Computed values

At the LDA level, Ba2 O6 Sc1 Ta1 (space group Fm-3m) shows a V/N of 13 Å³/atom.
According to PET-OMat-S (machine-learned potential), B2 P3 Sb1 Sc2 (space group Fmm2) has a ΔH_f of -0.2 eV atom⁻¹.
At the r2SCAN level, Cd1 Zr2 (space group I4/mmm) shows a minimum optical phonon frequency ω_min at the Γ point (imaginary modes negative) of 99.64 cm⁻¹.
At the PBE level, orthorhombic tridymite (SiO2) (space group C222_1) ([010] axis strained uniaxially by +1%) (remark: doubtful) shows a hole eff. mass (directional harmonic avg.) of 2.671 m0.
According to PBEsol, cubic perovskite CsPbF3 has a K_0 of 45 GPa.
At the GFN1-xTB (tight binding) level, Ge4 Si7 Sn1 (space group Cm) (+2.25% strain along the [010] axis, no transverse cell relaxation) (remark: doubtful: the gap is so narrow that the bands may be inverted) shows a hole eff. mass (directional harmonic avg.) of 0.212 m0.
At the LDA level, I6 K2 Li1 Sb1 (space group Fm-3m) shows a ΔH_f of -1.4 eV atom⁻¹.
According to PBE0, Al3 As1 P2 (space group Cc) has a calculated band-gap energy of 2.9 eV.
According to PBE, rock-salt RbCl (space group Fm-3m) has a shear modulus (VRH average) of 7.72 GPa, a Young's modulus (Voigt–Reuss–Hill average) of 19.64 GPa, a second-order elastic constant C11 of 32.31 GPa, a second-order elastic constant C12 of 5.41 GPa and a second-order elastic constant C44 of 5.23 GPa. When RbCl (Fm-3m) is measured, the shear modulus is 7.64 GPa (rock salt, 300 K, Hill average of single-crystal elastic constants, ultrasonic pulse), the Young's modulus is 19.73 GPa (NaCl structure, polycrystal, 298 K, Voigt-Reuss-Hill average of single-crystal constants, from single-crystal elastic constants), the C11 is 36.24 GPa (cubic, single crystal, 300 K), the C12 is 6.2 GPa (cubic, 298 K) and the C44 is 4.65 GPa (NaCl structure, single crystal, 298 K, adiabatic, ultrasonic).
According to Stillinger-Weber (force field), Cd3Hg2Te5 (space group R3m) (at 1 GPa) has a V/N of 33 Å³/atom.
At the r2SCAN level, S5 Ta2 (space group Cmmm) shows a ΔH_f of -0.8 eV atom⁻¹.
At the PBE+D3(BJ) level, Hf2 S6 Zr1 (space group C2/m) shows a unit-cell parameter a of 18.75 angstrom, a lattice constant b of 3.612 angstrom, a lattice constant c of 5.742 angstrom, a ρ of 5.470 g/cm^3, an average distance from each atom to its closest neighbor of 2.537 angstrom and a conventional unit cell angle β of 90.02 deg.
According to LDA, Pt1 Si1 Zr1 (space group P4/nmm) (remark: doubtful: it includes the strain energy of another functional's geometry) has a configurational energy (F-43m ordering taken as zero) of 543.8 meV atom⁻¹.
At the LDA level, Fe2 Mn1 Ni5 Pt4 (space group Pmm2) ((100) in-plane biaxial strain of -2%) shows a density of states within about 0.4 eV of the Fermi energy of 1.036 states/eV per atom, a spin polarization near the Fermi level of -23.12 %, a highest spin magnetic moment among all atomic sites of 2.990 Bohr magnetons, a ΔE vs. the undeformed cell of 9.463 meV atom⁻¹ and a ⟨σ_∥⟩ (tension positive) of -6.616 GPa.
At the SevenNet-0 (machine-learned potential) level, ordered Mg0.5Zn0.5Ge2O5 (space group Amm2) shows a ΔH_f of -1.7 eV atom⁻¹.
According to MACE-MPA-0 (machine-learned potential), WGe2 (space group I4/mmm) (+0.75% uniaxial strain along [001]) has a ΔE vs. the undeformed cell of 0.796 meV atom⁻¹ and a σ (uniaxial, tension positive) of 2.170 GPa.